First-principles data

We ran SevenNet-0 (machine-learned potential) on substitutional nitrogen on the oxygen site (N<sub>O</sub>) in SrZnO<sub>2</sub> (P3<sub>1</sub>21) (1 in 18) and found that its energy of substitution is 4.46 eV.
When Ba substituting for La (site 1 of 2) in MgLa3In12 (P4/mmm) (1 in 6) is calculated with GGA-PBEsol, the density of states within about 0.4 eV of the Fermi energy is 0.457 states/eV per atom.
When Hf2CoAl8 (P4/mmm) is calculated with GGA-PBEsol, the unit-cell parameter a is 4.068 Å and the lattice parameter c is 10.65 Å.
We ran HISS on a film, in (100) orientation, of CaPd<sub>2</sub>Sn (about 8 Å thick (on the ordered crystal's own axes), with Pb for the outermost Sn) and found that its computed energy band gap is 0.00 eV.